Nb$_{5}$Sn [C2/m]
functional: r²SCAN
magnetic moment: 0.00 μB per atom

film of PtSn$_{2}$(111) (Fm$\bar{3}$m) on TaO$_{2}$(100) (P4$_{2}$/mnm)
functional: r2SCAN+rVV10
work of separation: 0.637 J/m²
shortest distance across: 2.30 Å
contact potential: -0.273 eV

BaZnO$_{2}$(01$\bar{1}$2) (P3$_{1}$21)/CuGaO$_{2}$(01$\bar{1}$2) (R$\bar{3}$m) interface
functional: r2SCAN+rVV10 with HSE06 band edges
valence offset (film less substrate): -0.452 eV
conduction offset (film less substrate): 1.09 eV

Au$_{3}$Ni electrode on a-HfO$_{2}$
functional: r²SCAN
remark: a learned potential made the glass
work function of the parted electrode: 5.00 eV
unrelaxed work of separation: 0.907 J/m²